DFT results

RuRh2In3 (space group P4/mmm) by r²SCAN => cell volume per atom 16 Å3/atom